Crystal  Functional  Remark  Grain boundary energy per unit area [J m-2]
Σ61 (954)[-111] symmetric tilt grain boundary in bcc Ta  GGA-PBEsol  the same calculation in r2SCAN missed its lab check; may depend on the cell's size  0.824
Σ11 (441)/(-2-25)[1-10] asymmetric tilt grain boundary in diamond-cubic Si  GGA-PBEsol  not checked against measurements  0.610
the Σ33 (441)[1-10] symmetric tilt grain boundary in bcc Mo  GGA-PBEsol  the same calculation in r2SCAN missed its lab check  1.948
asymmetric 43.2° grain boundary (5 -8 4)/(-10 -2 1) (Σ35) in L12 Al3Lu  RPBE  not checked against measurements  0.79